Computed values

PET-MAD-S 1.6 (machine-learned potential) predicts that AlB4Sb5 [R3m] has a lowest optical phonon at the zone centre (negative if imaginary) of 48.60 cm⁻¹.